Simulation summary

Task: estimate the r2SCAN+rVV10 result for a single Pd atom adsorbed on clean TiN(100) (remark: this method missed its lab check on metal adatoms; the program warned about an electronic state).
Answer: E_ads (vs. isolated atom, negative = bound) -2.822 eV

Q: What does r2SCAN+rVV10 give for a Fe adatom on Mo(110) (remark: this method missed its lab check on metal adatoms)?
A: The E_ads (vs. isolated atom, negative = bound) is -4.219 eV.

Task: estimate the RPBE result for isolated Cu(ads) on biaxially strained Co(0001) (ε = −1.5%, compressive) (remark: the same calculation in r2SCAN+rVV10 missed its lab check on metal adatoms).
Answer: E_ads (vs. isolated atom, negative = bound) -2.512 eV

Q: What does GGA-PBEsol give for a single W adatom on W(110) with Mn in a quarter of its top layer (remark: the same calculation in r2SCAN+rVV10 missed its lab check on metal adatoms; the added element's arrangement is assumed)?
A: The E_ads (vs. isolated atom, negative = bound) is -8.058 eV.